We ran PBEsol on MoAu5 (P2/m) ((001)-plane biaxial strain: -0.8%) and found that its mean density of states in a window of roughly ±0.4 eV centred on EF is 0.834 states/eV per atom, its max. atomic spin moment ms is 1.219 μ_B, its strain energy per atom is 0.745 meV/atom and its direction-averaged in-plane stress σip (positive for tension) is -0.651 GPa.